PbCdBr2I2 (space group C2/m), two-dimensional crystal, 4 monolayers by r2SCAN+D3(BJ) -> CBM depth below vacuum 3.68 eV